HSE06 run on o-HfO2 (Pca2_1), Sr_Hf–Ta_Hf complex, charge 0, spin 1/2, about C1 symmetry, nucleus: Hf with 7 O at 2.03 to 2.27 Å, 4.0 Å from the atom with the most spin (remark: this charge is never the stable one; the electron may be partly the host's own; the isotropic part lacks core polarization) finished: ¹⁷⁷Hf principal hyperfine coupling constant (smallest in magnitude) = 11.4 MHz, hafnium-177 hyperfine interaction tensor eigenvalue with the middle absolute value = 11.6 MHz, largest-magnitude principal value of the ¹⁷⁷Hf hyperfine tensor = 25.5 MHz
ωB97X-D3(BJ) run on activated complex of the bimolecular gas-phase abstraction in which SiCl(CH3)3 and CH3 react to form Si(CH3)3 and CH3Cl, S = 1/2 pathway finished: d(Si–Cl) of the breaking bond = 2.58 Å, Si-Cl Mayer bond order (breaking bond) = 0.53, r_C–Cl (forming bond) = 1.92 Å, MBO of the forming C–Cl bond = 0.70
RPBE on rescaled PBEsol geometries run on cubic Co (Fm-3m), freestanding (111) thin film (t = 3 nm), number of atomic layers N = 15 finished: N(EF) = 1.18 states/(eV atom)
r²SCAN+rVV10 run on a shorted capacitor of polar (Pca21) Hf0.5Zr0.5O2 (001) between W(110) electrodes, 8 cation planes thick, ordered alloy, bcc W strained to fit the film, abrupt single-domain model, polarization counted from cubic fluorite, polarized from bottom to top, with one added O atom between cation planes 1 and 2 from the bottom, one per 79 Å², neutral cell, planes counted from the interface that the polarization points away from (remark: not checked against measurements) finished: layer-averaged cation Bader charge (cation layer 7) = 2.67 e, layer-averaged cation Bader charge (cation layer 8) = 2.31 e
optB88-vdW on rev-vdW-DF2 geometries run on clean Ni(111) single-crystal surface, ordered monolayer of the phosphonic acid C8H19O3P (R-PO(OH)2 → RPO3H* + ½ H2, R = octyl), Γ = 3.21 molecules nm⁻², 1/cell (remark: this kind of calculation missed its lab check; such changes were mostly too negative; noisy by about 0.05 eV) finished: change in work function after coating (Δφ) = -1.24 eV
r2SCAN run on orthorhombic Al2Ti (Cmmm), O_i–V_Al complex, Al vacancy at 2d, a shorter than b (remark: not checked against measurements) finished: ΔEf relative to the most stable O site (Al-rich limit set by E_f = 0 for a native defect) = 1.28 eV, ΔEf relative to the most stable O site (Ti-rich limit set by E_f = 0 for a native defect) = 0.51 eV, ΔEf relative to the most stable O site (midpoint chemical potentials) = 0.90 eV
HSE06 run on hexagonal GaN, Sn_Ga–V_Ga complex, charge +1, spin 3/2, about Cs symmetry, nucleus: Ga with 4 N at 1.93 to 1.95 Å, 3.91 Å from the atom with the most spin (remark: the ground state is unsure; the isotropic part lacks core polarization) finished: gallium-69 hyperfine parameter along the principal axis of weakest coupling = -29.6 MHz, ⁶⁹Ga A-tensor eigenvalue of intermediate magnitude = -32.3 MHz, largest-magnitude principal value of the ⁶⁹Ga hyperfine tensor = -33.3 MHz
RPBE//rev-vdW-DF2 run on AlI3* dissociation to AlI2* and I* on the Al/Sc-terminated Al3Sc(111) surface at a preadsorbed Al coverage of 16.4 nm⁻², 1.16 nm² of surface per periodic cell (remark: the surface itself rearranges; the layer rearranges into a lower form than its reference; an adsorbed state may be short-lived; counts from the reactant's rearranged layer) finished: activation energy from the adsorbed reactant = 0.07 eV
r2SCAN run on antipolar orthorhombic HfO2 (space group Pbca) in which gadolinium substitutes for 12.5% of the cations and fluorine for 6.25% of the anions, relaxed lattice parameters and positions (zero stress), one Hf28Gd4O60F4 SQS, no configurational averaging (remark: not checked against measurements) finished: shortest cell edge in the pseudocubic setting = 5.072 Å, intermediate pseudocubic lattice parameter = 5.132 Å, longest pseudocubic lattice constant = 5.269 Å
r²SCAN + transition-state theory run on H interstitial in amorphous In-Hf-Zn-O (In:Hf:Zn = 3:1:2), sample #1, 145 atoms (remark: a learned potential made the glass; the activation energy is too high, to judge by measurements on In-Ga-Zn oxides) finished: diffusion activation energy of the defect (charge state +1, 100–400 °C) = 1.08 eV, log10 of the diffusion prefactor in cm²/s (charge +1, 100 to 400 °C) = -1.9
rev-vdW-DF2 run on dissociation of adsorbed SiH2Cl2 into adsorbed SiH2Cl and Cl on PF3-precovered Co/Si-terminated CoSi(100) (4.3 PF3/nm²), 1.17 nm² of surface per periodic cell (remark: the barrier may be too low, as DFT didn't follow the whole path) finished: Cl–Si distance in the transition state, breaking bond = 2.95 Å, TS imaginary mode frequency with a frozen slab (absolute value) = 53 cm-1, total net Bader charge of the adsorbed species in the TS geometry = -0.41 e, ZPVE correction to the forward barrier height = -0.03 eV
RPBE//r²SCAN+rVV10 run on hydroxylated α-cristobalite SiO2(101) with 4.9 single silanols per nm², reaction O-GeCl3* + Sb(SiMe3)3 → O-GeCl2(Sb(SiMe3)2)* + SiMe3Cl (ligand swap with a co-reactant; following O-H* + GeCl4 → O-GeCl3* + HCl; the grafted Ge is bonded to one O of the surface), cell cross-section 1.63 nm² parallel to the surface (remark: not checked against measurements) finished: activation barrier, largest rise from a minimum to a saddle = 0.91 eV, transition-state energy relative to the separated reactants = 1.13 eV, reverse barrier height with respect to the products in their adsorbed state = 1.75 eV, Ea,overall incl. desorption (largest energy increase from any state to a later one) = 1.13 eV
HSE06 on r²SCAN+rVV10 geometries run on 2H-WSe2 (P63/mmc) with a substitutional Cl_Se density of 6.7×10²⁰ cm⁻³ (2.08% of the Se sublattice), bulk layered structure, periodically repeated neutral impurities, r2SCAN+rVV10 lattice of the pure host, spin-orbit coupling not included (remark: not checked against measurements; the sampled k-points may miss some valleys) finished: EF relative to the CB edge (undoped host, equal number of excess electrons, jellium countercharge) = 0.174 eV
PBEsol on HSE06 geometries run on rutile GeO2, Al_Ge–N_O complex, charge +1, spin 1/2, about C1 symmetry, nucleus: Ge with 6 O at 1.82 to 2.03 Å, 2.78 Å from the atom with the most spin (remark: this charge is never the stable one; the isotropic part lacks core polarization) finished: isotropic component of the germanium-73 hyperfine tensor = -11.3 MHz, anisotropic ⁷³Ge hyperfine coupling constant b (A∥ = a + 2b) = -0.91 MHz
PBEsol on HSE06 geometries run on zircon-type ZrSiO4, Al_Si–V_O complex, charge 0, spin 1/2, about Cs symmetry, nucleus: O with 1 Al at 1.71 Å and 2 Zr at 2.12 to 2.14 Å, 1.71 Å from the atom with the most spin (remark: the sign means little, as η is near 1) finished: nuclear quadrupole coupling constant of ¹⁷O = -2.13 MHz
r²SCAN-D4/SMD//B3LYP-D4 run on aqueous oxidation of the Si-P bond of Si(OH)3-PH2 (a cluster model of phosphorus-doped silicon) by HO2⁻, pathway other than the lowest located, oxidation via two or more elementary steps, 3 additional waters treated explicitly, 1 molar etchant (remark: this method missed its lab check) finished: Gibbs free energy of activation ΔG‡ at 25 °C for the greatest climb from the reactants or any previously reached minimum = 40.9 kJ/mol
r²SCAN+rVV10 run on glassy Al3O3N, reaction Al-O + HBr → Al-Br + H-O of one molecule with one Al-O bond, single representative site, d(Al–O) = 1.84 Å, attacked Al coordination: 4 O + 1 N, leaving O coordination: 3 Al, ∠Al–O–Al = 95° and 122° to the breaking bond (remark: a learned potential made the glass; other bonds change too; the attacked bond doesn't fully break) finished: ZPE of the transition state minus that of the free gas and the empty glass = 0.01 eV, ZPE correction to the reaction energy (from the gas-phase molecule and pristine glass) = 0.17 eV
LAK ΔSCF on r²SCAN geometries run on amorphous In-Zn oxide (In:Zn = 1:3), In atom (neighbours O at 2.08, 2.15, 2.24 and 2.31 Å; H at 1.76 Å; nearest metal Zn at 2.95 Å; 1.76 Å from the defect) at interstitial H (charge -1; as H on metal; nearest metals In at 1.8 Å, Zn at 2.5 Å, Zn at 2.6 Å, Zn at 2.7 Å and Zn at 3.2 Å) (remark: not checked against measurements; a learned potential made the glass; usually not the lowest form at this charge; without the cell's charged background, about 0.2 eV higher per unit of positive charge) finished: XPS chemical shift ΔEb of the In 3d level relative to its mean in the defect-free film = -0.31 eV
HISS run on monoclinic ZrO2 (P21/c), Pb on Zr's site, net spin 0 μB at charge 0 and 1 μB at charge -1 (remark: one charge is never the lowest (negative U); the host also self-traps holes; such values missed their lab check) finished: PL FWHM (0 K, hole capture, initial charge -1) = 0.62 eV
r2SCAN run on substitutional Al on an Mo site at the coincidence interface between tetragonal MoSi2(110) and Si-terminated cubic 3C-SiC(111), solute on the most open Mo site, one per 0.71 nm², 4:9 cell match, 0.1° rotation, SiC strain -2% and -2.3% (remark: not checked against measurements; an idealized interface, with no sites tried inside the SiC) finished: energy of the segregated solute minus that of the solute on a substitutional site in bulk MoSi2 = -2.31 eV
r²SCAN+rVV10 run on hydrogenated amorphous silicon carbide (SiC:H) with 42% H (modelled as Si40C44H60), reaction Si-H + HBr → Si-Br + H2 of one molecule with one Si-H bond, at one 1.49 Å bond picked for a low transition state, with the attacked Si bonded to 1 H and 3 C, and the leaving H to 1 Si (remark: barely checked against measurements; the glass is a bond-switching model; probably about 0.2 eV too low, to judge by coupled cluster on molecules) finished: transition-state energy relative to the gas-phase molecule and pristine glass = 0.61 eV, E_act with respect to the molecule's most favorable state next to the bond = 0.62 eV
r²SCAN+rVV10 run on diamond (111) (H-terminated apart from the reacting site), reaction H(g) + SiH3* → SiH2* + H2(g) (abstraction by a radical) at a surface C atom, H bonded to a neighbouring C, A = 0.88 nm² per cell (remark: not checked against measurements) finished: E_ads before reaction (negative = bound) = -0.11 eV, reaction energy from separated reactants to separated products = -0.81 eV, reaction energy from separated reactants to adsorbed products, before desorption = -0.86 eV, desorption energy of the volatile product = 0.04 eV
r2SCAN run on HfZrO4 (Pc), Si_Hf–V_O complex, O position, neighbour shell 2 Hf + 1 Zr averaging 2.11 Å, spin moment 0 μB at q = 0, 1 μB at q = -1, metastable at q = 0 finished: total mass-weighted distortion ΔQ (0/-1) = 4.51 amu^½ Å, largest shift in atomic position between the relaxed 0 and -1 charge states = 0.62 Å
rev-vdW-DF2 run on Mo(CH2CHCH2)Cp(CO)2 adsorbed on Mo(321) precovered with 6.6 CO per nm², 1.67 nm² of surface per periodic cell (remark: an adsorbate's ring lies on the surface, and has nearly left its metal) finished: longest C-C bond length in the adsorbate = 1.47 Å, longest C–O bond in the adsorbed species = 1.31 Å